Simulation summary

r²SCAN+rVV10 with HSE06 band edges predicts that Bi(0001) on LaCuO$_{2}$(01-12) (remark: this method failed a lab check: a barrier's change between two metals on one substrate) has an n-type Schottky barrier height of 1.96 eV and a p-type Schottky barrier height of 1.85 eV. r²SCAN+rVV10 gives a film of Ag(111) on LaPd$_{3}$(111) a work of separation (WoS) of 2.44 J/m², a minimum distance across the interface d$_{min}$ of 2.83 Å and a ΔΦ (Ag relative to LaPd$_{3}$) of 0.740 eV. HSE06 hybrid DFT gives orthorhombic BaSnS$_{3}$ [Pnma, orthorhombic] a minimum vertical separation between the two lowest conduction bands near the CBM (HSE06, up to 5 eV) of 0.00 eV. r²SCAN+rVV10 gives a film of TaN(10-10) [P-6m2] on Y$_{2}$C$_{3}$(100) a work of separation (WoS) of 1.84 J/m², a minimum distance across the interface d$_{min}$ of 2.24 Å and a ΔΦ (TaN relative to Y$_{2}$C$_{3}$) of 2.52 eV. r²SCAN+rVV10 predicts that Cmc21 Gd3GaO6(110) on P3221 SiO2(10-10) has a minimum distance across the interface d$_{min}$ of 1.61 Å. HSE06 with spin–orbit coupling gives the GaAsSb (Sb content 12.5%)–MgS heterointerface grown on GaAs(110) a valence band offset of GaAs$_{0.875}$Sb$_{0.125}$ with respect to MgS of 2.91 eV, a computed energy gap of GaAs$_{0.875}$Sb$_{0.125}$ of 1.07 eV and a computed energy gap of MgS of 4.53 eV. the RPA on formation and cohesion (on r²SCAN's orbitals) predicts that orthorhombic CaLaGa$_{3}$ [Cmcm, orthorhombic] has a formation energy E$_{f}$ at the RPA level of -0.65 eV atom⁻¹. r²SCAN+rVV10 predicts that a film of Cu$_{3}$TaS$_{4}$(110) on Cu$_{2}$O(110) has a minimum distance across the interface d$_{min}$ of 1.91 Å. HSE06 with spin–orbit coupling gives the Al$_{0.875}$Ga$_{0.125}$P$_{0.8125}$Sb$_{0.1875}$–Al$_{0.6875}$Ga$_{0.3125}$As$_{0.0625}$P$_{0.9375}$ heterointerface grown on AlAs$_{0.4375}$P$_{0.5625}$(001) a conduction band offset of Al$_{0.6875}$Ga$_{0.3125}$As$_{0.0625}$P$_{0.9375}$ with respect to Al$_{0.875}$Ga$_{0.125}$P$_{0.8125}$Sb$_{0.1875}$ of 0.0238 eV, a valence band offset of Al$_{0.875}$Ga$_{0.125}$P$_{0.8125}$Sb$_{0.1875}$ with respect to Al$_{0.6875}$Ga$_{0.3125}$As$_{0.0625}$P$_{0.9375}$ of 0.380 eV, a computed energy gap of Al$_{0.875}$Ga$_{0.125}$P$_{0.8125}$Sb$_{0.1875}$ of 1.62 eV and a computed energy gap of Al$_{0.6875}$Ga$_{0.3125}$As$_{0.0625}$P$_{0.9375}$ of 2.03 eV. r²SCAN+rVV10 with HSE06 band edges predicts that a PbTe(100)/MgTa$_{2}$O$_{6}$(100) heterostructure has a valence band offset of PbTe with respect to MgTa$_{2}$O$_{6}$ of 3.91 eV and a conduction band offset of PbTe with respect to MgTa$_{2}$O$_{6}$ of -0.145 eV. r²SCAN+rVV10 gives Pa-3 PdSb2(111) on R-3m B6O(10-11), fit 2 a minimum distance across the interface d$_{min}$ of 2.22 Å and an interfacial dipole of -1.28 eV. r²SCAN+rVV10 predicts that BiOCl/Mo$_{0.25}$W$_{0.75}$S$_{2}$ bilayer has an interface binding energy of 14.1 meV/Å^2, a vertical distance between the layers of 3.32 Å and an interfacial dipole of -0.0622 eV. r²SCAN+rVV10 gives a film of PtSn$_{2}$(111) on Cu(111) a work of separation (WoS) of 1.86 J/m², a minimum distance across the interface d$_{min}$ of 2.46 Å and a ΔΦ (PtSn$_{2}$ relative to Cu) of -0.613 eV. r²SCAN+rVV10 gives a film of Pd$_{13}$Te$_{3}$(110) on CdZnTe$_{2}$(100) [zincblende (110)] (remark: this method failed a lab check: work of separation) a work of separation (WoS) of 1.48 J/m². r²SCAN+rVV10 predicts that a film of LiPd(10-11) on BaSb$_{2}$O$_{6}$(10-11) has a minimum distance across the interface d$_{min}$ of 1.84 Å and an interfacial dipole of -0.836 eV. HSE06 with r²SCAN's spin-orbit shift gives SnSb$_{2}$Te$_{4}$/BiBrTe bilayer a computed energy gap of BiBrTe of 1.41 eV and a computed energy gap of SnSb$_{2}$Te$_{4}$ of 0.585 eV. r²SCAN+rVV10 gives a film of RuAl(100) on TiC(100) a work of separation (WoS) of 5.55 J/m², a minimum distance across the interface d$_{min}$ of 1.98 Å and a ΔΦ (RuAl relative to TiC) of -0.279 eV. HSE06 with spin–orbit coupling predicts that Zn0.25Mg0.75S0.4375Te0.5625/Zn0.3125Mg0.6875Se0.0625Te0.9375 on ZnTe(001) has a conduction band offset of Zn$_{0.3125}$Mg$_{0.6875}$Se$_{0.0625}$Te$_{0.9375}$ with respect to Zn$_{0.25}$Mg$_{0.75}$S$_{0.4375}$Te$_{0.5625}$ of 0.347 eV, a valence band offset of Zn$_{0.25}$Mg$_{0.75}$S$_{0.4375}$Te$_{0.5625}$ with respect to Zn$_{0.3125}$Mg$_{0.6875}$Se$_{0.0625}$Te$_{0.9375}$ of -0.395 eV, a computed energy gap of Zn$_{0.25}$Mg$_{0.75}$S$_{0.4375}$Te$_{0.5625}$ of 2.54 eV and a computed energy gap of Zn$_{0.3125}$Mg$_{0.6875}$Se$_{0.0625}$Te$_{0.9375}$ of 2.49 eV. HSE06 with spin–orbit coupling predicts that the SiGe (Ge content 90.625%)–Cd$_{0.0625}$Mg$_{0.9375}$S$_{0.75}$Se$_{0.25}$ heterointerface grown on GaAs(110) (remark: this method failed a lab check: barrier for electrons) has a conduction band offset of Cd$_{0.0625}$Mg$_{0.9375}$S$_{0.75}$Se$_{0.25}$ with respect to Si$_{0.09375}$Ge$_{0.90625}$ of 0.345 eV. r²SCAN+rVV10 gives a film of Al(111) on Bi$_{2}$O$_{3}$(10-1), coincidence cell 3 a minimum distance across the interface d$_{min}$ of 1.79 Å and an interfacial dipole of 0.909 eV. r²SCAN+rVV10 predicts that a film of NaBr(100) on LaP(100) has a work of separation (WoS) of 0.800 J/m², a minimum distance across the interface d$_{min}$ of 2.96 Å and an interfacial dipole of -0.366 eV. r²SCAN+rVV10 with HSE06 band edges gives Pnma BaCO3(101) on Fd-3m Si(100) a valence band offset of BaCO$_{3}$ with respect to Si of -4.01 eV and a conduction band offset of BaCO$_{3}$ with respect to Si of 1.14 eV. r²SCAN+rVV10 gives a film of Nb$_{3}$Au(111) on Ba$_{2}$Bi$_{2}$O$_{5}$(100) (remark: this method failed a lab check: work of separation) a work of separation (WoS) of 2.86 J/m². r2SCAN meta-GGA gives the a-Al$_{2}$O$_{3}$/CoTi interface (remark: a learned potential made the glass; this method failed a lab check: effective work function on HfO₂) an effective work function (EWF) of 3.83 eV.